{"compound": "orthorhombic Ni2Si (dinickel silicide)", "space_group": "Pnma", "system": "S interstitial defect, other low-energy S site, coordination shell 5 Ni + 2 Si, distance to nearest ideal Si position 1.54 Å", "method": "r2SCAN meta-GGA", "lowest of the three local vibrational mode energies of S (host atoms fixed) [meV]": 45, "second-lowest of the three local vibrational mode energies of S (host atoms fixed) [meV]": 47, "energy of the highest of the three local vibrational modes of S in a frozen host lattice [meV]": 54}
{"compound": "SiO2 on Si0.5Ge0.5(001) strained to Si", "system": "Si dangling bond (backed by two Si and one Ge, a model of the Pb1 centre) near the interface, 1.0 Å into the Si0.5Ge0.5 from interface 1, total charge 0, reaction: Si• + HCl → Si-Cl + H", "method": "HSE06 hybrid DFT", "remark": "one path at one site in one model; a route with other bond changes is lower; not checked against measurements", "energy of the transition state with respect to the neutral dangling bond plus free HCl [eV]": 1.91}
{"compound": "amorphous In-Zn-O with In:Zn = 1:1", "system": "In atom (bonded to 5 O; 2.59 Å from the defect) at interstitial H (charge -1; as a hydroxyl; nearest metals Zn at 2.5 Å, In at 2.6 Å, In at 2.8 Å, Zn at 2.8 Å and In at 3.5 Å)", "method": "r2SCAN meta-GGA", "remark": "not checked against measurements; a learned potential made the glass; it may ionize in a larger cell; metals trap two of the electrons, and in HSE06 such forms are almost never as stable as charge +1; includes a lasting rearrangement of the glass; without the cell's charged background, about 0.2 eV higher per unit of positive charge; with the core hole its sign may differ", "initial-state In 1s binding energy relative to the average for indium in the defect-free film [eV]": 0.22, "initial-state In 1s core-level binding energy shift relative to the same atom in the defect-free structure [eV]": 0.32}
{"compound": "baddeleyite-type hafnium oxide", "system": "complex formed by a F-for-O substitution and a Lu-for-Hf substitution, charge -1, spin 1/2, on the O site with 3 Hf at a mean 2.08 Å, about C1 symmetry, nucleus: O with 4 Hf at 2.12 to 2.29 Å, 2.13 Å from the atom with the most spin", "method": "r2SCAN on HSE06 geometries", "remark": "in a test radical the isotropic part was over 25% off the all-electron value", "¹⁷O hyperfine coupling (Axx + Ayy + Azz)/3 [MHz]": -9.61, "electron–nuclear dipolar coupling constant T for ¹⁷O (A∥ = A_iso + 2T) [MHz]": -6.96}
{"compound": "low quartz (silica)", "system": "complex formed by a S-for-O substitution and a Na interstitial defect, charge 0, spin 1/2, about C1 symmetry, nucleus: Si with 3 O at 1.69 to 1.73 Å and 1 S at 2.24 Å, with the most spin", "method": "DD-PBE0 on HSE06 geometries", "net unpaired spin inside the atomic Voronoi polyhedron [electrons]": 0.616}
{"compound": "4H-silicon carbide", "system": "Ir-for-Si substitution, 4H polytype, charge -2, spin 3/2, on the hexagonal site of Si, about C3v symmetry, nucleus: Ir with 4 C at 2.06 to 2.08 Å, part of the defect and with the most spin", "method": "HSE06 hybrid DFT", "remark": "transition-metal guests' couplings missed their lab check; the orbital term is left out, and may be large; the isotropic part lacks core polarization; in a test radical the isotropic part was over 25% off the all-electron value", "anisotropic ¹⁹³Ir hyperfine constant b (A∥ = a + 2b) [MHz]": -0.79}
{"compound": "(100)-oriented aluminum with 6.3 × 10¹⁴ chlorine atoms/cm² added to its bare surface", "system": "recoil ejection of AlCl2 from the surface, whole AlCl2 group kicked along the outward surface normal, 2 Al–Cl bonds to the surface, group's Al atom 1.81 Å below the topmost atom, 1.27 nm² cell, 0 K", "method": "RPBE on r2SCAN geometries", "remark": "the same calculation in r2SCAN missed its lab check on differences between elements' cohesive energies", "ΔE for removal of neutral AlCl2 to infinity (all atoms frozen) [eV]": 2.41}
{"compound": "trigonal Ni2Al3", "space_group": "P-3m1", "system": "randomly distributed substitutional C on Ni sites, concentration 15% on the nickel sublattice, 6.0 per 100 sites overall", "method": "DFT (PBEsol)", "remark": "many defects may have changed form on relaxing; a cell changed shape, which a film might not allow", "closest C···C contact [Å]": 3.06, "minimum C–Ni nearest-neighbor distance [Å]": 2.06, "minimum C–Al nearest-neighbor distance [Å]": 1.95, "closest Ni···Ni contact [Å]": 2.55, "minimum Ni–Al nearest-neighbor distance [Å]": 2.29, "closest Al···Al contact [Å]": 2.55}
{"compound": "fluorinated monoclinic ZrO2(001), with 7.5 bridging F per nm², after replacing 0.9 O per nm² by 2 F each", "system": "1.07 nm² surface cell", "method": "r2SCAN+rVV10", "remark": "a rebuilt layer, which a real surface needn't reach; from a provisional projection", "mean ICOHP for F-Zr pairs where the added F binds to 1 Zr [eV]": -6.79, "mean ICOBI per F–Zr bond, added F with 1 Zr neighbours": 0.87}
{"compound": "orthorhombic TiSi2 (titanium disilicide)", "space_group": "Fddd", "system": "suspended 1.28 nm diameter [001]-oriented nanowire, a shortest and c longest, Ti26Si52 per period, 78 atoms in total", "method": "RPBE on rescaled r2SCAN geometries", "remark": "partly reconstructed from the ideal cut; functionals differ widely on its moments", "density of states at the Fermi level [states/(eV atom)]": 0.367}
{"compound": "GeO2(110) (rutile, P4_2/mnm, clean surface)", "system": "etch step *GeF + HF(g) → *GeF-F + H (on 1 O) (HF splitting its H-F bond; once the site has reacted with 1 HF), 1.07 nm² surface cell", "method": "r2SCAN+rVV10", "remark": "other bonds change too; sensitive to the slab's thickness", "vibrational zero-point correction to ΔE‡ with respect to the pre-reaction adsorption complex [eV]": -0.04, "change in zero-point energy from the separated reactants to the transition state [eV]": 0.05, "ZPE(product) − ZPE(separated reactants) [eV]": 0.10}
{"compound": "hexagonal gallium nitride", "system": "complex formed by a Cd-for-Ga substitution and a Si-for-Ga substitution, charge +1, spin 1/2, about C1 symmetry, nucleus: Cd with 4 N at 2.13 to 2.27 Å, part of the defect, 2.27 Å from the atom with the most spin", "method": "PBEsol on HSE06 geometries", "remark": "the isotropic part lacks core polarization", "Fermi contact coupling constant of ¹¹¹Cd [MHz]": 136, "anisotropic ¹¹¹Cd hyperfine coupling constant b (A∥ = a + 2b) [MHz]": -28.7}
{"compound": "the reaction H2O* → OH* + H* on Mo(321) precovered with 3.0 (CH3)3CN per nm²", "system": "1.67 nm² cell", "method": "optB88-vdW//rev-vdW-DF2", "remark": "the same calculation in rev-vdW-DF2 missed its lab check on clean surfaces' barriers; the layer has a lower arrangement that the search missed; counts from the reactant's rearranged layer; the top may be too high, as its layer is in a higher form than the reactant's; the search may have missed a lower arrangement of the layer; any barrier to entering the layer is left out", "ETS relative to the gas-phase reactant [eV]": -0.38}
{"compound": "ZB gallium arsenide", "system": "complex formed by a Zn-for-Ga substitution and a Ga vacancy, μ_tot(q = -2) = 0 μB, μ_tot(q = -3) = 1 μB", "method": "r2SCAN meta-GGA", "remark": "the same atoms are lower as another defect; the spin is unsure; the pair isn't bound at some charges; such energies were too low in their lab check", "photon energy of vertical emission on electron capture at charge -2, if radiative [eV]": 0.44, "vertical photoionisation energy for electron release from charge state -3 [eV]": 0.54, "vertical emission energy for radiative hole capture at charge state -3 [eV]": 0.42, "vertical optical ionization energy, hole to the valence band, initial charge state -2 [eV]": 0.52}
{"compound": "bilayer of SnSSe (S-Sn-Se from the bottom) on SnSSe (Se-Sn-S from the bottom) in AcB CaB stacking", "system": "sites labeled bottom to top, uppercase for anions and lowercase for cations", "method": "rev-vdW-DF2 with spin-orbit coupling", "remark": "not checked against measurements", "average electrostatic potential at the top-layer atoms relative to the bottom-layer atoms [mV]": -40.2}
{"compound": "hexagonal Ru (ruthenium)", "space_group": "P6_3/mmc", "system": "substitutional Mn-Mn pair on Ru sites, 96-site supercell, 5.05 Å apart, on lattice sites 5.06 Å apart, sharing 1 host neighbour, antiparallel moments", "method": "RPBE on rescaled r2SCAN geometries", "remark": "the same calculation in r2SCAN missed its lab check on indium's pairs in Cu and Ag; the functionals find different magnetic states", "binding energy (positive for attraction) [eV]": 0.026}
{"compound": "amorphous oxide with a metal composition of In:Ga:Zn = 1:4:1", "system": "Ga atom (with a share of the trapped electrons; neighbours O at 1.93, 1.93 and 1.94 Å; nearest metal Zn at 2.47 Å; 1.46 Å from the defect) at an O vacancy (charge 0; the missing O was bonded to 2 Ga and 1 Zn; nearest metals Zn at 1.3 Å, Ga at 1.5 Å, Ga at 2.9 Å, Ga at 3.2 Å and Ga at 3.3 Å)", "method": "HSE06 ΔSCF on r2SCAN geometries", "remark": "not checked against measurements; a learned potential made the glass", "Ga 2p core-level shift (CLS) from the mean Ga binding energy in the pristine film [eV]": -0.18}
{"compound": "amorphous In-Ga-Zn oxide (In:Ga:Zn = 1:2:1)", "system": "O atom (bonded to 1 In and 2 Ga; 3.00 Å from the defect) at an O vacancy (charge 0; the missing O was bonded to 1 In and 2 Ga; nearest metals Ga at 1.5 Å, Ga at 1.6 Å, In at 2.3 Å, Zn at 2.9 Å and Zn at 2.9 Å)", "method": "r2SCAN meta-GGA", "remark": "such values missed their lab check; a learned potential made the glass", "C_Q(¹⁷O) [MHz]": 5.51, "quadrupole asymmetry parameter η": 0.54}
{"compound": "gas-phase reaction MoCp2 + SiH3NHSiH3 → MoH(N(SiH3)2)Cp2", "system": "second reactant: a molecular model of an imide bridge; surface modeled: silicon nitride", "method": "ωB97M-V//ωB97X-D3(BJ)", "remark": "not checked against measurements", "H(products) − H(reactants) at 298 K [kJ mol⁻¹]": -97.9, "reaction Gibbs energy ΔrG at 100 °C and 1 bar [kJ mol⁻¹]": -16.7, "reaction Gibbs energy ΔrG at 200 °C and 1 bar [kJ mol⁻¹]": 4.2, "reaction Gibbs energy ΔrG at 300 °C and 1 bar [kJ mol⁻¹]": 24.8, "reaction Gibbs energy ΔrG at 400 °C and 1 bar [kJ mol⁻¹]": 45.2}
{"compound": "clean MgO(100) surface", "system": "recoil ejection of Mg from the surface, PKA: Mg, 5 Mg-O bonds to the surface, depth 0.04 Å below the highest atom, recoil energy 18.21 eV at polar angle 50° from the outward normal, random unblocked azimuth, 1.41 nm² cell, 0 K, single MD trajectory", "method": "r2SCAN molecular dynamics", "attractive force drawing Mg back to the surface after 6.9 fs [eV/Å]": 0.59, "attractive force drawing Mg back to the surface after 13.82 fs [eV/Å]": -0.10, "attractive force drawing Mg back to the surface after 20.59 fs [eV/Å]": 2.55, "attractive force drawing Mg back to the surface after 28.21 fs [eV/Å]": 3.44, "attractive force drawing Mg back to the surface after 36.98 fs [eV/Å]": 2.63, "attractive force drawing Mg back to the surface after 47.12 fs [eV/Å]": 2.34}
{"compound": "N-covered Ag(111) at a coverage of 10.4 N atoms/nm², starting from the clean surface", "system": "reaction NH3(g) → N(surface) + 3/2 H2(g), 0.86 nm² surface cell", "method": "rev-vdW-DF2//r2SCAN+rVV10", "remark": "r2SCAN+rVV10 missed its lab check; a rebuilt layer, which a real surface needn't reach", "mean reaction energy between zero coverage and this coverage [eV]": 3.38}
{"compound": "bare β-Si3N4(0001)", "system": "N atom (bonded to 2 C and Ta, and to Si of the surface; N-C 1.49 to 1.50 Å, N-Ta 2.25 Å, N-surface Si 1.87 Å) of intact adsorbed Ta(NMe2)5, coverage 0.67 per nm²", "method": "HSE06 ΔSCF on r2SCAN+rVV10 geometries", "remark": "its lab check passed, but had no case like this; the surface is metastable, as it has a lower form; at best metastable, as a reacted form is lower", "N 1s binding energy (referenced to the vacuum level of the adsorbate-free surface, calibrated to one measured line) [eV]": 405.45, "N 1s binding energy shift relative to the substrate peak [eV]": 2.80}
{"compound": "AlSb:Mg (F-43m, N_Mg = 5.4×10²⁰ cm⁻³, 3.12% of Al sites)", "system": "periodic impurity array (q = 0), undoped r2SCAN+rVV10 latt. params., w/o SOC", "method": "TASK on r2SCAN geometries", "remark": "the same calculation in HSE06 missed its lab check", "calculated change in the gap between the host-like VBM and CBM on doping [eV]": -0.022}
{"compound": "2-atom Pd cluster adsorbed on H-passivated Si(100)-2×1, one H bonded to every dimer atom", "system": "lowest-energy isomer located, incl. any surface reaction", "method": "r2SCAN+rVV10", "remark": "an atom lies within the surface; it reacts with the surface, and a lower structure may well be missing", "d_min(Pd-Pd) in the cluster [Å]": 2.97, "d_min(Si_surf) [Å]": 2.33, "Bader net charge on the supported cluster (positive = electron-deficient) [e]": -0.99, "net spin magnetization of the cluster by Hirshfeld partitioning [Bohr magnetons]": 0.0, "cluster adhesion energy referenced to the unrelaxed gas-phase cluster in its supported shape (positive means bound) [eV]": 7.08}